Simulation summary

formula	space group	system	functional	remark	surface energy [J/m²]
Li2BaGeO4	I-42m	(100) surface, 13.4 Å film	BEEF-vdW	doubtful: it includes the strain energy of another functional's geometry	0.79